First-principles data

We ran DFT (r2SCAN) on the C_{Al}–Zn_{Al} center in α-alumina (defect charge 0, C1 point symmetry) and found that its interatomic distance d_C–O from the defect C, averaged over 3 adjacent O atoms is 1.295 Å and its net spin magnetic moment is 0 μB.